Calculated properties

Task: estimate the DFT-LDA result for a H atom occupying an O lattice site (HO) (next to 1 Cu) in dicalcium cuprate (Ca₂CuO₃) in Immm (6.67% H-doped).
Answer: DOS near EF (about ±0.4 eV) 0.173 states/eV per atom

Q: What does HSE06 hybrid DFT give for Ir substituting for Si in B20 NiSi in P213 (1 in 16)?
A: The DOS near EF (about ±0.4 eV) is 0.234 states/eV per atom.

Q: What does DFT (PBEsol) give for As substituting for Co in L10 CoPt in P4/mmm (1 in 16)?
A: The DOS near EF (about ±0.4 eV) is 1.129 states/eV per atom, the spin polarization near EF is -57.36 % and the maximum spin magnetic moment on a single atom is 1.902 μB.

Q: What does HSE06 hybrid DFT give for Pd₂InSb in P2₁/c?
A: The DOS near EF (about ±0.4 eV) is 0.232 states/eV per atom.

Task: estimate the vdW-DF2 result for the neutral O self-interstitial (Oᵢ) in NaSrTa₂O₆ in Cmmm (30-atom simulation cell).
Answer: DOS near EF (about ±0.4 eV) 0.099 states/eV per atom

Q: What does N12 give for Sr₂CaPt₇Al₂ in R3̄m?
A: The DOS near EF (about ±0.4 eV) is 0.395 states/eV per atom.

Q: What does TM give for a Sb atom occupying a Nb lattice site (SbNb) in L21 NbCo₂Al (1 of 8 replaced)?
A: The DOS near EF (about ±0.4 eV) is 0.300 states/eV per atom, the spin polarization near EF is 80.38 %, the net μ_spin per cell is 16 μB and the maximum spin magnetic moment on a single atom is 1.137 μB.

Q: What does DFT (PBEsol) give for a Si atom occupying a C lattice site (SiC) (site 1 of 2) in Ti₂CN in P1̄ (1 of 6 replaced)?
A: The DOS near EF (about ±0.4 eV) is 0.338 states/eV per atom.